DFT results

| Crystal | Space group | System | experiment | Method | Calculated E$_{g}$ (direct) [eV] |
|---|---|---|---|---|---|
| Sn$_{2}$Ge$_{2}$SSe$_{3}$ | No. 6 | +2.4% biaxial strain in the (001) plane | - | PBE0 | 2.017 |
| pyrite-type RuS2 | Pa-3 | - | smallest direct gap = 1.85 eV | PBE | 0.759 |